N in the Σ = 5 (310) symmetric tilt boundary of fcc Ir, tilt axis [001], interstitial, 4.28 solute atoms per nm²
functional: PBEsol + Landauer transport
remark: the same calculation in r2SCAN missed its lab check on pure metals' clean boundaries; the solute changed the boundary's structure; the functionals differ widely on the added resistance; may not be converged
solute contribution to the specific grain boundary resistance: -0.040 fΩ m²
area-normalized resistance: 0.744 fΩ m²
mean electron reflection probability: 60.5 %
Landauer–Büttiker conductance per unit area: 0.8128 ×10¹⁵ S/m²

interstitial C at the Σ23 (5 -14 3)/(-5 -13 6) asymmetric GB of bcc Mo, θ = 40.5°, site ranked 8 of 82 from the most stable by a learned potential, 0.66 solute atoms per nm²
functional: PBEsol + Landauer transport
remark: the same calculation in r2SCAN missed its lab check on pure metals' clean boundaries
solute contribution to the specific grain boundary resistance: 0.073 fΩ m²
area-normalized resistance: 0.964 fΩ m²
mean electron reflection probability for incidence from the (5 -14 3) grain: 55.0 %
mean electron reflection probability for incidence from the (-5 -13 6) grain: 54.5 %
Landauer–Büttiker conductance per unit area: 0.5681 ×10¹⁵ S/m²

hcp Ru (10-12)[1-210] symmetrical tilt grain boundary containing Sn, substituting for Ru, 1.46 solute atoms per nm²
functional: LAK + Landauer transport
remark: the same calculation in r2SCAN missed its lab check on pure metals' clean boundaries; may not be converged
solute contribution to the specific grain boundary resistance: 0.061 fΩ m²
area-normalized resistance: 0.611 fΩ m²
mean electron reflection probability: 51.6 %
Landauer–Büttiker conductance per unit area: 0.8451 ×10¹⁵ S/m²

Mg solute at the Σ13(320)[001] symmetric tilt grain boundary of fcc Cu, substituting for Cu, 4.34 solute atoms per nm²
functional: r²SCAN + Landauer transport
remark: this method missed its lab check on pure metals' clean boundaries; may not be converged
solute contribution to the specific grain boundary resistance: 0.044 fΩ m²
area-normalized resistance: 0.162 fΩ m²
mean electron reflection probability: 15.9 %
Landauer–Büttiker conductance per unit area: 0.9812 ×10¹⁵ S/m²

Zn at the Σ11 (113)[1-10] symmetric tilt grain boundary in fcc Rh, substituting for Rh, 8.35 solute atoms per nm²
functional: PBEsol + Landauer transport
remark: the same calculation in r2SCAN missed its lab check on pure metals' clean boundaries; may not be converged
solute contribution to the specific grain boundary resistance: 0.344 fΩ m²
area-normalized resistance: 0.546 fΩ m²
mean electron reflection probability: 56.1 %
Landauer–Büttiker conductance per unit area: 1.028 ×10¹⁵ S/m²

P substituting for Al at the Σ3 (112)[1-10] symmetric tilt grain boundary in CsCl-type RuAl, 1.15 solute atoms per nm²
functional: PBEsol + Landauer transport
remark: the same calculation in r2SCAN missed its lab check on pure metals' clean boundaries; the solute hardly binds there; the solute's site lies off the boundary plane; may not be converged
solute contribution to the specific grain boundary resistance: 0.001 fΩ m²
area-normalized resistance: 0.623 fΩ m²
mean electron reflection probability: 46.0 %
Landauer–Büttiker conductance per unit area: 0.7376 ×10¹⁵ S/m²

Mo on Ti sites of the (011) twin boundary in the C54 polymorph of TiSi2, 0.88 solute atoms per nm², with a the shortest axis and c the longest
functional: LAK + Landauer transport
remark: the same calculation in r2SCAN missed its lab check on pure metals' clean boundaries; the solute hardly binds there; the solute's site lies off the boundary plane; may not be converged
solute contribution to the specific grain boundary resistance: 0.157 fΩ m²
area-normalized resistance: 0.971 fΩ m²
mean electron reflection probability: 37.4 %
Landauer–Büttiker conductance per unit area: 0.3853 ×10¹⁵ S/m²

Σ3 (112)[1-10] symmetric tilt grain boundary of CsCl-structured NiAl with substitutional Ru on Al sites, 1.24 solute atoms per nm²
functional: PBEsol + Landauer transport
remark: the same calculation in r2SCAN missed its lab check on pure metals' clean boundaries; a lower, rearranged form isn't counted; may not be converged
solute contribution to the specific grain boundary resistance: 0.169 fΩ m²
area-normalized resistance: 0.449 fΩ m²
mean electron reflection probability: 32.1 %
Landauer–Büttiker conductance per unit area: 0.7131 ×10¹⁵ S/m²

S substituting for Al at the (101)[010] symmetric tilt grain boundary in θ-CuAl2, 4.34 solute atoms per nm²
functional: PBEsol + Landauer transport
remark: the same calculation in r2SCAN missed its lab check on pure metals' clean boundaries; a lower structure of the clean boundary exists; may not be converged
solute contribution to the specific grain boundary resistance: 0.661 fΩ m²
area-normalized resistance: 1.30 fΩ m²
mean electron reflection probability: 56.8 %
Landauer–Büttiker conductance per unit area: 0.4371 ×10¹⁵ S/m²

symmetric [1-10] tilt grain boundary on the (112) plane of C11b MoSi2 containing Ti in place of Si, 1.22 solute atoms per nm²
functional: LAK + Landauer transport
remark: the same calculation in r2SCAN missed its lab check on pure metals' clean boundaries; may not be converged; sensitive to the cell, as the crystal has few channels
solute contribution to the specific grain boundary resistance: -1.5 fΩ m²
area-normalized resistance: 14.9 fΩ m²
mean electron reflection probability: 63.3 %
Landauer–Büttiker conductance per unit area: 0.04264 ×10¹⁵ S/m²